Simulation summary

We ran DFT (r2SCAN) on C54 TiSi₂ (Fddd, no. 70) and found that its volume-specific absorption cross-section σ_abs/V of a small sphere in H₂O (400–700 nm) is 11 μm²/μm³ and its volume-specific absorption cross-section σ_abs/V of a small sphere in H₂O (700–1350 nm) is 5.8 μm²/μm³.

We ran r²SCAN+U+rVV10 on WBr₂Cl₂ (C2/m, no. 12) and found that its valence-band hole effective mass at an angle of 10° to the reciprocal axis c* is 3.1 m_0 and its mh* (∥ b) is 6.1 m_0.

We ran DFT (r2SCAN) on Cs2AlF6 (Fm-3m) and found that its E_hull is 47 meV/atom, its crystal binding energy relative to isolated atoms is 4.22 eV atom⁻¹ and its density ρ is 3.75 g/cc.

When Ba₂PdInO₆ (Fm3̄m, no. 225) is calculated with DFT (r2SCAN), the 450 nm reflectance is 33 %, the 550 nm reflectance is 29 %, the 633 nm reflectance is 27 % and the 650 nm reflectance is 26 %.

When Lu₂O₂S (P3̄m1, no. 164) is calculated with DFT (r2SCAN), the elastic shear modulus is 76.3 GPa, the Young's modulus is 193 GPa, the Poisson's ratio (μ) is 0.27, the density ρ is 8.95 g/cc, the B is 137 GPa and the AU is 0.15. Experiment gives it a density of 8.9 g/cm³.

When BaCa₂MnSe₄ (Cmcm, no. 63) is calculated with r²SCAN+rVV10, the electron effective mass m* is 0.70 m_0.

When BaInAl (C2/m, no. 12) is calculated with DFT (r2SCAN), the lightness (L*) is 81, the CIELAB a* (+ red, − green) is 1, the yellowness (b*) is -3 and the C* (CIELAB color) is 3.

We ran r²SCAN+rVV10 on Y₄SbTe₃ (Cmmm, no. 65) and found that its worst-axis resistivity scaling figure of merit ρ0 × λ is 18.8 ×10⁻¹⁶ Ω m².

When ScGe₂ (Cmcm, no. 63) is calculated with DFT (r2SCAN), the lightness (L*) is 78, the CIELAB a* (+ red, − green) is 4, the yellowness (b*) is 1 and the C* (CIELAB color) is 4.

When Ti2MnRh3 (Cmmm) is calculated with DFT (r2SCAN), the C11 is 267 GPa, the C12 is 122 GPa, the C13 is 184 GPa, the C22 is 275 GPa, the C23 is 186 GPa and the C33 is 247 GPa.

When CuAu₈Zn₂ (C2/m, no. 12) is calculated with DFT (r2SCAN), the Drude plasma energy ħΩ_p is 7.46 eV, the r.m.s. Fermi speed is 11.5 ×10⁵ m/s, the ρλ is 10.6 ×10⁻¹⁶ Ω m², the ωp,min is 7.22 eV, the maximum plasma frequency is 7.68 eV and the ρλ along the most favorable axis is 9.98 ×10⁻¹⁶ Ω m².

When Cs₂RbCd₂Cl₇ (I4/mmm, no. 139) is calculated with r²SCAN+rVV10, the minimum Cd–Cl interatomic distance is 2.57 angstrom, the minimum Cs–Cl interatomic distance is 3.44 angstrom and the minimum Rb–Cl interatomic distance is 3.59 angstrom.